DFT results

TASK run on O interstitial near the amorphous HfO2/amorphous In3GaZn2O8 interface, located 1.0 Å from interface 1 within a-HfO2, at q = +2 bonded to 2 Hf + 1 O + 1 Zn, at q = -2 bonded to 1 Hf + 1 In + 1 Zn (remark: one site in one model; a metastable level in HSE06; the glass itself may hold the carrier; the same calculation in HSE06 missed its lab check) finished: E(-1/-2) − E_V, with E_V of amorphous In3GaZn2O8 = 0.33 eV
HISS run on O vacancy with 2 neighboring O replaced by 2 N, near the a-Al2O3/a-In3GaZn2O8 interface, 0.4 Å into the a-In3GaZn2O8 from interface 1 (remark: one site in one model; a metastable level in HSE06; involves a charge at which two N have bonded as N2 or its anion; includes a wider rearrangement of the stack; a broken-symmetry spin state; the same calculation in HSE06 missed its lab check) finished: E(+3/+2) − E_V, with E_V of amorphous In3GaZn2O8 = 2.19 eV